DFT results

At the transition-state theory on r2SCAN+rVV10 (no better than guessing on published processes) level, the initial uptake of bis(ethylcyclopentadienyl)ruthenium after the inhibitor 2,2,6,6-tetramethyl-3,5-heptanedione (enol) (100 Pa; a full layer wherever it stays) on bare Cu(111) versus methylated amorphous SiO2 (SiOCH model) with 2.8 Si-CH3 per nm² and 1.4 OH per nm² (precursor pressure at the surface 10 Pa) (remark: this method missed its lab check on sticking probabilities; first steps on ideal surfaces, not a film's selectivity; one patch of a glass that a learned potential made; the limits are for a further step that takes 1 s or no time; the slab may have a lower form; this approach missed its lab check on selectivity; uptake on Cu(111) may be too high; uptake on SiOCH may be too high) shows a lower limit of log10 of the uptake rate on Cu(111) over that on SiOCH (150 °C) of 7.4 and a upper limit of log10 of the uptake rate on Cu(111) over that on SiOCH (150 °C) of 11.3.